DFT results

## Ni₃Co [P6₃/mmc], ε_biax = -2.4% in the (0001) plane
PBEsol results
magnetic moment per atom: 0.9 μ_B/atom
measured: unstrained Co0.25Ni0.75 (alloy, Fm-3m): saturation moment per atom = 0.89 μB